Task: estimate the ωB97M-V/SMD//B3LYP-D4 result for the first intermediate in the aqueous cleavage of the Si-N bond of Si(SiH3)2(NH2)-NHSiH3 (a cluster model of silicon-rich nitride) by HF2⁻ (3 further explicit waters, etchant at 1 mol/L, associative path; at this point: adduct).
Answer: Wiberg bond index (WBI) for the Si-N bond to the departing group 0.77, IAO net charge q(Si) of the central atom 1.01 e, partial charge on the leaving nitrogen from intrinsic atomic orbital analysis -1.15 e and Wiberg bond index of the newly formed Si–F bond 0.42